Computed values

PBE run on PdHfSi(010) surface (Pnma), 3.9 Å film finished: avg. NN distance rNN = 2.587 Å, film thickness t from the outermost nuclear positions = 2.641 Å, minimum distance between any two atoms = 2.515 Å
PBE+D3(BJ) run on WNbS4 (Pm), isolated sheet, 1 layer finished: avg. NN distance rNN = 2.423 Å, z_max − z_min of the atomic positions = 3.160 Å, unit cell dimension a = 3.241 Å, lattice parameter b = 5.626 Å
PBEsol run on Sr2HfTiO6 (I4/m), (100) surface, 8.4 Å film finished: avg. NN distance rNN = 2.038 Å, film thickness t from the outermost nuclear positions = 7.610 Å, minimum distance between any two atoms = 1.758 Å
PBEsol run on Hg2CdTe3, slab model of the (010) surface, about 14 Å thick ({110} on the underlying cubic axes), with Se for the outermost Te finished: avg. NN distance rNN = 2.711 Å, z_max − z_min of the atomic positions = 11.40 Å, distance from a substituted site to the nearest host atom in the film = 2.618 Å
LDA run on Al2InAsSb2(100) surface (I-4m2), 6.4 Å film finished: avg. NN distance rNN = 2.586 Å, film thickness t from the outermost nuclear positions = 5.063 Å, minimum distance between any two atoms = 2.442 Å
PBE run on PbMgSSe(11-20) surface (R3m), 4.0 Å film finished: avg. NN distance rNN = 2.543 Å, film thickness t from the outermost nuclear positions = 2.142 Å, minimum distance between any two atoms = 2.445 Å
PBEsol run on HfTi2CN2(010) surface (Imm2), 6.5 Å film finished: avg. NN distance rNN = 2.099 Å, film thickness t from the outermost nuclear positions = 4.429 Å, minimum distance between any two atoms = 2.032 Å
PBEsol run on Zn4SSe3(11-20) surface (R3m), 3.9 Å film finished: avg. NN distance rNN = 2.318 Å, film thickness t from the outermost nuclear positions = 2.448 Å, minimum distance between any two atoms = 2.238 Å
PBE+D3(BJ) run on FeMnSeTe (Pmm2), isolated sheet, 3 layers finished: avg. NN distance rNN = 2.433 Å, z_max − z_min of the atomic positions = 15.48 Å, mean interlayer distance = 6.024 Å
PBE run on hafnium titanate(010) surface (P2/c), 11.2 Å film finished: avg. NN distance rNN = 1.892 Å, film thickness t from the outermost nuclear positions = 9.749 Å, minimum distance between any two atoms = 1.836 Å
PBEsol run on CoWHf(110) surface (Fmmm), 4.3 Å film finished: avg. NN distance rNN = 2.421 Å, film thickness t from the outermost nuclear positions = 2.462 Å, minimum distance between any two atoms = 2.349 Å
PBE run on magnesium tantalate(100) surface (P4_2/mnm), 4.8 Å film finished: avg. NN distance rNN = 1.893 Å, film thickness t from the outermost nuclear positions = 4.452 Å, minimum distance between any two atoms = 1.826 Å
PBE+D3(BJ) run on NbSTe (R3m), isolated sheet, 2 layers finished: avg. NN distance rNN = 2.572 Å, z_max − z_min of the atomic positions = 9.660 Å, mean interlayer distance = 6.276 Å
PBE+D3(BJ) run on ReWS4 (Cm), isolated sheet, 2 layers finished: avg. NN distance rNN = 2.391 Å, z_max − z_min of the atomic positions = 9.346 Å, mean interlayer distance = 6.055 Å
PBE run on Al2PAs(11-20) surface (R3m), 17.9 Å film finished: avg. NN distance rNN = 2.394 Å, film thickness t from the outermost nuclear positions = 16.55 Å, minimum distance between any two atoms = 2.331 Å
r2SCAN run on chalcopyrite MgSnAs2 (I-42d), (110) surface, 8.6 Å film finished: avg. NN distance rNN = 2.575 Å, film thickness t from the outermost nuclear positions = 7.165 Å, minimum distance between any two atoms = 2.496 Å
PBE run on ScBiSb2Se2Te4, isolated sheet finished: avg. NN distance rNN = 2.852 Å, z_max − z_min of the atomic positions = 7.142 Å, unit cell dimension a = 4.190 Å, lattice parameter b = 7.401 Å, average distance from Sb to its 6 nearest neighbors = 3.080 Å, average distance from Sc to its 6 nearest neighbors = 2.887 Å
rev-vdW-DF2 run on Sn2Ge2SeS3, sheet finished: avg. NN distance rNN = 2.528 Å, z_max − z_min of the atomic positions = 8.372 Å, unit cell dimension a = 3.890 Å, lattice parameter b = 4.420 Å, average distance from Se to its 3 nearest neighbors = 2.708 Å, average distance from S to its 3 nearest neighbors = 2.568 Å
PBEsol run on ZnCdMgTe3(10-10) surface (P6_3mc), 11.6 Å film finished: avg. NN distance rNN = 2.690 Å, film thickness t from the outermost nuclear positions = 9.855 Å, minimum distance between any two atoms = 2.530 Å
PBEsol run on trititanium aluminide(0001) surface (P6_3/mmc), 9.2 Å film finished: avg. NN distance rNN = 2.745 Å, film thickness t from the outermost nuclear positions = 7.010 Å, minimum distance between any two atoms = 2.732 Å
PBEsol run on B1 gadolinium mononitride(001) surface, 14.8 Å film finished: avg. NN distance rNN = 2.378 Å, film thickness t from the outermost nuclear positions = 12.20 Å, minimum distance between any two atoms = 2.332 Å
PBE run on AgLi2P(0001) surface (P6_3/mmc), 7.7 Å film finished: avg. NN distance rNN = 2.519 Å, film thickness t from the outermost nuclear positions = 6.130 Å, minimum distance between any two atoms = 2.518 Å
PBEsol run on FeCo(110) surface (Pm-3m), 3.9 Å film (remark: doubtful: the cells may differ in a second way, such as a distortion that only some of them made, so their differences needn't come from the stated change) finished: avg. NN distance rNN = 2.312 Å, film thickness t from the outermost nuclear positions = 2.278 Å, minimum distance between any two atoms = 2.312 Å
PBEsol run on NiAs-type IrSn (P63/mmc), (10-10) surface, 13.8 Å film finished: avg. NN distance rNN = 2.654 Å, film thickness t from the outermost nuclear positions = 12.02 Å, minimum distance between any two atoms = 2.613 Å
PBE run on sphalerite zinc telluride(110) surface, 15.3 Å film finished: avg. NN distance rNN = 2.639 Å, film thickness t from the outermost nuclear positions = 13.47 Å, minimum distance between any two atoms = 2.608 Å
PBE run on AuPS4(100) surface (I-4), 9.8 Å film finished: avg. NN distance rNN = 2.118 Å, film thickness t from the outermost nuclear positions = 8.661 Å, minimum distance between any two atoms = 2.058 Å
PBE run on WZ indium(III) phosphide(10-10) surface, 14.5 Å film finished: avg. NN distance rNN = 2.546 Å, film thickness t from the outermost nuclear positions = 12.67 Å, minimum distance between any two atoms = 2.471 Å
LDA run on Mn3Ga (P63/mmc), (0001) surface, 6.1 Å film finished: avg. NN distance rNN = 2.354 Å, film thickness t from the outermost nuclear positions = 4.679 Å, minimum distance between any two atoms = 2.275 Å
PBE run on NiFeSi2(001) surface (P2_1), 4.5 Å film (remark: doubtful) finished: avg. NN distance rNN = 2.291 Å, film thickness t from the outermost nuclear positions = 2.755 Å, minimum distance between any two atoms = 2.265 Å
PBE+D3(BJ) run on NbSe2 (P63/mmc), sheet, 5 layers finished: avg. NN distance rNN = 2.596 Å, z_max − z_min of the atomic positions = 28.71 Å, mean interlayer distance = 6.332 Å
PBE run on MgZnO2 (R-3m), (11-20) surface, 4.6 Å film finished: avg. NN distance rNN = 2.034 Å, film thickness t from the outermost nuclear positions = 2.954 Å, minimum distance between any two atoms = 2.007 Å
PBEsol run on In3PAs2(110) surface (C222_1), 5.7 Å film finished: avg. NN distance rNN = 2.557 Å, film thickness t from the outermost nuclear positions = 5.017 Å, minimum distance between any two atoms = 2.462 Å